Calculated properties

Boltzmann equation in r2SCAN+rVV10 predicts that zinc-blende SZn (space group F-43m) (temperature: 300) has an average κ_L at room temperature (BTE, r2SCAN) of 38.61 W/(m·K), a minimum over directions of the lattice thermal conductivity κ_l at room temperature from r2SCAN Boltzmann transport of 38.61 W/(m·K), a lattice thermal conductivity anisotropy ratio κ_max/κ_min at room temperature (BTE, r2SCAN) of 1.00, an average phonon linewidth-to-frequency ratio at room temperature from the Boltzmann transport equation with r2SCAN of 1.53 % and a fraction of the phonon thermal conductivity carried by interband tunneling at room temperature (r2SCAN BTE) of 1.14 %. In experiments on SZn (F-43m), the thermal conductivity is 26.4 W/(m K) (zincblende, 273 K, natural mineral).

Boltzmann equation in r2SCAN gives S2TeY2 (space group Pnma) (temperature: 300) an average κ_L at room temperature (BTE, r2SCAN) of 1.83 W/(m·K), a minimum over directions of the r2SCAN lattice thermal conductivity (LTC) at room temperature of 1.26 W/(m·K), a κ_L,max/κ_L,min (r2SCAN, 300 K) of 2.18, an average frequency-normalised phonon broadening at room temperature at the r2SCAN level of 2.3 % and a fraction of the phonon thermal conductivity carried by interband tunneling at room temperature (r2SCAN BTE) of 12.16 %.

Boltzmann equation in r2SCAN+rVV10 gives Bi4Te5S (space group R-3m) (temperature: 300) an average κ_L at room temperature (BTE, r2SCAN) of 1.49 W/(m·K), an average phonon linewidth-to-frequency ratio at room temperature from the Boltzmann transport equation with r2SCAN of 2.81 % and a fraction of the phonon thermal conductivity carried by interband tunneling at room temperature (r2SCAN BTE) of 10.41 %.

Boltzmann equation in r2SCAN predicts that ordered CaTe0.25Se0.75 (space group R3m) (temperature: 300) has an average κ_L at room temperature (BTE, r2SCAN) of 3.03 W/(m·K), a minimum over directions of the lattice thermal conductivity κ_l at room temperature from r2SCAN Boltzmann transport of 1.74 W/(m·K), a lattice thermal conductivity anisotropy ratio κ_max/κ_min at room temperature (BTE, r2SCAN) of 2.12, an average phonon linewidth-to-frequency ratio at room temperature from the Boltzmann transport equation with r2SCAN of 1.71 % and a fraction of the phonon thermal conductivity carried by interband tunneling at room temperature (r2SCAN BTE) of 2.76 %.

Boltzmann equation in r2SCAN gives GeSe2Sr (space group P2_1/c) (temperature: 300, grain: 20) an average κ_L at room temperature (BTE, r2SCAN) of 0.84 W/(m·K), a minimum over directions of the lattice thermal conductivity κ_l at room temperature from r2SCAN Boltzmann transport of 0.70 W/(m·K), a lattice thermal conductivity anisotropy ratio κ_max/κ_min at room temperature (BTE, r2SCAN) of 1.46, an average phonon linewidth-to-frequency ratio at room temperature from the Boltzmann transport equation with r2SCAN of 7.34 %, a fraction of the phonon thermal conductivity carried by interband tunneling at room temperature (r2SCAN BTE) of 27.20 % and an average lattice thermal conductivity at room temperature for a grain size of 20 nm (r2SCAN) of 0.641 W/(m·K).

Boltzmann equation in r2SCAN gives BeMgS2 (space group Pna2_1) (temperature: 300, grain: 20) an average κ_L at room temperature (BTE, r2SCAN) of 18.83 W/(m·K), a minimum over directions of the lattice thermal conductivity κ_l at room temperature from r2SCAN Boltzmann transport of 18.16 W/(m·K), a lattice thermal conductivity anisotropy ratio κ_max/κ_min at room temperature (BTE, r2SCAN) of 1.11, an average phonon linewidth-to-frequency ratio at room temperature from the Boltzmann transport equation with r2SCAN of 0.67 %, a fraction of the phonon thermal conductivity carried by interband tunneling at room temperature (r2SCAN BTE) of 1.17 % and an average lattice thermal conductivity at room temperature for a grain size of 20 nm (r2SCAN) of 4.91 W/(m·K).

Boltzmann equation in r2SCAN predicts that GaAlN2 (space group P3m1) has an average κ_L at room temperature (BTE, r2SCAN) of 186.33 W/(m·K), a minimum over directions of the lattice thermal conductivity κ_l at room temperature from r2SCAN Boltzmann transport of 132.65 W/(m·K), a lattice thermal conductivity anisotropy ratio κ_max/κ_min at room temperature (BTE, r2SCAN) of 1.61, an average phonon linewidth-to-frequency ratio at room temperature from the Boltzmann transport equation with r2SCAN of 0.31 % and a fraction of the phonon thermal conductivity carried by interband tunneling at room temperature (r2SCAN BTE) of 0.03 %.

Boltzmann equation in r2SCAN predicts that kesterite CuInS4Zn2 (temperature: 300) has an average κ_L at room temperature (BTE, r2SCAN) of 12.55 W/(m·K), a minimum over directions of the r2SCAN lattice thermal conductivity (LTC) at room temperature of 12.3 W/(m·K), a lattice thermal conductivity anisotropy ratio κ_max/κ_min at room temperature (BTE, r2SCAN) of 1.03, an average phonon linewidth-to-frequency ratio at room temperature from the Boltzmann transport equation with r2SCAN of 1.78 % and a fraction of the phonon thermal conductivity carried by interband tunneling at room temperature (r2SCAN BTE) of 1.02 %.